DFT results

Crystal & Space group & Method & Remark & Result \\
\hline
tetragonal MoPtNi2 & I4/mmm, #139 & r2SCAN & - & average volume per atom 13 Å3/atom \\
Cu3VS3Te & R3m & PBEsol & without LO-TO splitting & highest-frequency Γ mode without LO–TO splitting 441 cm^-1 \\